Computed values

At the r²SCAN level, BaCaAg3 in Cmcm, #63 shows a CIE 1976 lightness of 83, an a* of 2, a CIELAB b* of 4 and a metric chroma C*ab of 4.
According to r²SCAN, Ba4AgTi3O12 in Im-3m, #229 has a CIE 1976 lightness of 37, an a* of 4, a CIELAB b* of -14 and a metric chroma C*ab of 15.
At the r²SCAN level, Ca2AuGa2 in C2/m, #12 shows a CIE 1976 lightness of 79, an a* of 1, a CIELAB b* of 4 and a metric chroma C*ab of 4.
At the r²SCAN level, Sr2Au8Bi in C2/m, #12 shows a CIE 1976 lightness of 82, an a* of 0.00, a CIELAB b* of 6 and a metric chroma C*ab of 6.
At the r²SCAN level, MgPd6Al in P4/mmm shows a CIE 1976 lightness of 83, an a* of -2, a CIELAB b* of 0.00 and a metric chroma C*ab of 2.
At the r²SCAN level, Mg4NbPt5 in P4/mmm, #123 shows a CIE 1976 lightness of 84, an a* of 2, a CIELAB b* of 6 and a metric chroma C*ab of 7.
According to r²SCAN, LaIrPtAl5 in Imm2, #44 has a CIE 1976 lightness of 79, an a* of 0.00, a CIELAB b* of 1 and a metric chroma C*ab of 1.
At the r²SCAN level, ZrCuAu2 in Pmmn shows a CIE 1976 lightness of 78, an a* of 0.00, a CIELAB b* of 7 and a metric chroma C*ab of 7.
At the r2SCAN+rVV10 level, Sr2Ge2Bi in Cmmm, #65 shows a CIE 1976 lightness of 69, an a* of -1, a CIELAB b* of -7 and a metric chroma C*ab of 7.
At the r²SCAN level, Rh2TaSn in I4/mmm, #139 shows a CIE 1976 lightness of 76, an a* of 0.00, a CIELAB b* of -1 and a metric chroma C*ab of 1.
At the r²SCAN level, Sc6RhCu2 in Immm, #71 shows a CIE 1976 lightness of 80, an a* of -2, a CIELAB b* of 9 and a metric chroma C*ab of 10.
At the r²SCAN level, Pt7InP2 in I4/mmm, #139 shows a CIE 1976 lightness of 80, an a* of -1, a CIELAB b* of 3 and a metric chroma C*ab of 4.
According to r²SCAN, Zr3SnCN in P-3m1 has a CIE 1976 lightness of 80, an a* of -1, a CIELAB b* of 5 and a metric chroma C*ab of 5.
At the r²SCAN level, Sc5CuGa4 in P4/mmm, #123 shows a CIE 1976 lightness of 78, an a* of 0.00, a CIELAB b* of 1 and a metric chroma C*ab of 1.
According to r²SCAN, Sr2Pd5Sb2 in P4/mmm, #123 has a CIE 1976 lightness of 73, an a* of -3, a CIELAB b* of -3 and a metric chroma C*ab of 4.
At the r²SCAN level, LiEu4B3N6 in Im-3m, #229 shows a CIE 1976 lightness of 39, an a* of 12, a CIELAB b* of 4 and a metric chroma C*ab of 12.
According to r²SCAN, Ba4Mg3In in P4/mmm, #123 has a CIE 1976 lightness of 79, an a* of -1, a CIELAB b* of 2 and a metric chroma C*ab of 3.
At the r²SCAN level, Na2ZnF5 in Immm, #71 shows a CIE 1976 lightness of 24, an a* of 22, a CIELAB b* of -22 and a metric chroma C*ab of 31.
At the r²SCAN level, Y3Rh8Sn in R3m, #160 shows a CIE 1976 lightness of 85, an a* of 1, a CIELAB b* of 9 and a metric chroma C*ab of 10.
According to r²SCAN, SrZnIn in P6_3/mmc, #194 has a CIE 1976 lightness of 80, an a* of 2, a CIELAB b* of 26 and a metric chroma C*ab of 27.
According to r²SCAN, Zr6TiGa2 in P-62m, #189 has a CIE 1976 lightness of 80, an a* of -1, a CIELAB b* of 6 and a metric chroma C*ab of 6.
At the r²SCAN level, Mg2Ir3Zn6 in C2/m, #12 shows a CIE 1976 lightness of 73, an a* of 4, a CIELAB b* of 1 and a metric chroma C*ab of 4.
According to r²SCAN, Sc2IrGe2 in C2/m, #12 has a CIE 1976 lightness of 75, an a* of -2, a CIELAB b* of 4 and a metric chroma C*ab of 4.
According to r²SCAN, NbMoGe in Pnma, #62 has a CIE 1976 lightness of 78, an a* of -1, a CIELAB b* of 2 and a metric chroma C*ab of 3.
According to r²SCAN, MgZrRhCu in F-43m, #216 has a CIE 1976 lightness of 70, an a* of 0.00, a CIELAB b* of -10 and a metric chroma C*ab of 11.
According to r²SCAN, Sc6CuGa5 in Cmmm has a CIE 1976 lightness of 79, an a* of 1, a CIELAB b* of 3 and a metric chroma C*ab of 4.
At the r²SCAN level, Sc6GeAs2S3 in C2/m, #12 shows a CIE 1976 lightness of 66, an a* of -1, a CIELAB b* of 2 and a metric chroma C*ab of 2.
At the r²SCAN level, cubic Laves phase NbCr2 shows a CIE 1976 lightness of 85, an a* of -3, a CIELAB b* of 3 and a metric chroma C*ab of 4.
At the r2SCAN+rVV10 level, Y4Sb2PSe in P2/m, #10 shows a CIE 1976 lightness of 64, an a* of 2, a CIELAB b* of -2 and a metric chroma C*ab of 2.
According to r²SCAN, Ni2ZnAl in P4/mmm, #123 has a CIE 1976 lightness of 76, an a* of 0.00, a CIELAB b* of 11 and a metric chroma C*ab of 11.
According to r2SCAN+rVV10, YBiPdSe3 in Cmcm, #63 has a CIE 1976 lightness of 72, an a* of 0.00, a CIELAB b* of 0.00 and a metric chroma C*ab of 0.00.
At the r²SCAN level, NbPdPt in Pmmm shows a CIE 1976 lightness of 78, an a* of 1, a CIELAB b* of 0.00 and a metric chroma C*ab of 1.